| compound | system | method | remark | electronic energy of the singlet relative to the triplet [eV] |
|---|---|---|---|---|
| gaseous WMe3⁺ | triplet, cation of: trimethyltungsten | PBE0-D3(BJ)//ωB97X-D3(BJ) | the singlet is spin-contaminated, so the true gap may differ much; a ground state's spin is unsure | 0.19 |